Simulation summary

calcium iron titanium oxide (CaFe2TiO6) (space group R3) | DFT-PBEsol | formation energy -2.23 eV/atom
scandium indium nitride (ScInN2) (space group R-3m) | DFT-r2SCAN (remark: doubtful: it includes the strain energy of another functional's geometry) | formation energy -1.03 eV/atom
CSnO4 (space group P-3m1), at 2 GPa | DFT-PBE | lattice constant a 5.037 Å | lattice constant c 9.682 Å | density 3.040 g/cm³ | mean distance to the nearest neighbour 1.596 Å | mean distance from the C site to its 4 nearest neighbours 1.469 Å
AgNO3 (space group R3c), +1% uniaxial strain along [0001] | DFT-PBEsol | mean transverse strain -0.320 %
intermetallic CuCd (space group Pm-3m) | r2SCAN+rVV10 | volume 15.5 Å³/atom
MnNiGeSn (space group F-43m) | PW91 | density of states within about 0.2 eV of the Fermi level 0.782 states/eV per atom | mean Fermi velocity 3.643 10⁵ m/s | spin polarisation near the Fermi level -18.05 % | largest spin moment on one atom 4.007 μB
BaHgAsF (space group P4/nmm) | DFT (LDA) | volume 21.8 Å³/atom
CdAs2 (space group I4122) | DFT-PBEsol | theoretical band gap 0.25 eV; vs measured: band gap = 1.0 eV (tetragonal)